Within PBE, Pb2AlTaO6 [P4/mmm, No. 123] is found to have a ΔHf of -2.21 eV atom⁻¹.